DFT results

| Formula | Symmetry | Functional | Result |
|---|---|---|---|
| C13H9N2O3ReS | P-1, #2 | r2SCAN+rVV10 | 2p-projected electron count per N site in the occupied bands 3.4; N 2p-band center vs. VBM (occupied states) -5.65 eV; 1s-projected electron count per H site in the occupied bands 0.6; H 1s-band center vs. VBM (occupied states) -6.47 eV; 5d-projected electron count per Re site in the occupied bands 5.7; Re 5d-band center vs. VBM (occupied states) -2.74 eV |
| Tl3Tm2ScS6 | C2/m, #12 | r2SCAN | 6s-projected electron count per Tl site in the occupied bands 1.9; Tl 6s-band center vs. VBM (occupied states) -4.78 eV; 6p-projected electron count per Tl site in the occupied bands 0.9; 5d-projected electron count per Tm site in the occupied bands 1.8; 3d-projected electron count per Sc site in the occupied bands 1.6; 3p-projected electron count per S site in the occupied bands 4.7 |
| PdTi3Te6 | R-3, #148 | r2SCAN | 4d-projected electron count per Pd site in the occupied bands 9.3; mean energy of the filled palladium 4d states measured from the Fermi level -3.10 eV; 3d-projected electron count per Ti site in the occupied bands 2.9; mean energy of the filled titanium 3d states measured from the Fermi level -2.37 eV; 5s-projected electron count per Te site in the occupied bands 1.8; mean energy of the filled tellurium 5s states measured from the Fermi level -11.64 eV |
| RbLuCdTe3 | Cmcm | r2SCAN+rVV10 | 4p-projected electron count per Rb site in the occupied bands 6.0; Rb 4p-band center vs. VBM (occupied states) -11.32 eV; 5d-projected electron count per Lu site in the occupied bands 1.9; 4f-projected electron count per Lu site in the occupied bands 14; Lu 4f-band center vs. VBM (occupied states) -5.21 eV; 4d-projected electron count per Cd site in the occupied bands 10 |
| Y4Ta2Ge3C3 | C2/c, #15 | r2SCAN | 4d-projected electron count per Y site in the occupied bands 2.0; 5d-projected electron count per Ta site in the occupied bands 3.7; 4s-projected electron count per Ge site in the occupied bands 1.4; mean energy of the filled germanium 4s states measured from the Fermi level -8.77 eV; 4p-projected electron count per Ge site in the occupied bands 2.9; mean energy of the filled germanium 4p states measured from the Fermi level -2.99 eV |
| BaAg2Ga2 | I4/mmm, #139 | r2SCAN | 4p-projected electron count per Ga site in the occupied bands 2.6; mean energy of the filled gallium 4p states measured from the Fermi level -2.24 eV |
| CaV4O10 | Pmm2 | r2SCAN+U | 3d-projected electron count per V site in the occupied bands 2.9; V 3d-band center vs. VBM (occupied states) -4.58 eV; 2p-projected electron count per O site in the occupied bands 4.8; O 2p-band center vs. VBM (occupied states) -4.17 eV |
| NaYSi2O6 | C2/c, #15 | r2SCAN | 4d-projected electron count per Y site in the occupied bands 1.1; Y 4d-band center vs. VBM (occupied states) -2.61 eV; 3p-projected electron count per Si site in the occupied bands 0.9; Si 3p-band center vs. VBM (occupied states) -4.03 eV; 2p-projected electron count per O site in the occupied bands 5.1; O 2p-band center vs. VBM (occupied states) -2.24 eV |